Compound; Space group; System; Method; Result
MoCu2O4; C2/c, monoclinic; ISPIN = 1; r²SCANh; "calculated minimum direct energy gap 2.46 eV; density ρ 4.89 g/cm³"
NaTiCO7P; P2_1, monoclinic; -; HSE; calculated minimum direct energy gap 4.63 eV